Calculated properties

With r²SCAN+rVV10, we obtain for BSe (Fm-3m) an E$_{form}$ of 0.93 eV per atom.

Calculations on TaW3Nb2 (Cmm2) with DFT-HSE06 yield an E$_{form}$ of -0.03 eV per atom.